First-principles data

Crystal  Space group  Method  Result
CaMgCuGa  C2/m  r2SCAN meta-GGA  ε′(633 nm) -12; ε_2 at 633 nm 17
Sc5Ni4Ge6  Immm  r2SCAN meta-GGA  density of electronic states at ε_F 0.29 per eV per atom
Hf2AuB2  No. 65  r2SCAN meta-GGA  average interband contribution to Im(ε) in the 800–2500 nm range 19
ZrPd6Cu5  No. 65  r2SCAN meta-GGA  CIE 1976 lightness 81; CIELAB a* 1; b* -3; metric chroma C*_ab 3
BaIrPtGa2  No. 129  r2SCAN meta-GGA  minimum Ir–Ga interatomic distance 2.51 angstrom; minimum Pt–Ga interatomic distance 2.57 angstrom; minimum Ba–Ir interatomic distance 3.36 angstrom
Mn3Au11  C2/m  r2SCAN meta-GGA  d(log moment)/d(log volume) 0.25; bulk modulus under hydrostatic loading 141 GPa
RbTl4Br5  No. 71  r2SCAN+rVV10  volume 37 Å^3/atom
K2NiSnO4  No. 5  r2SCAN+U  electron effective mass m* 0.42 m₀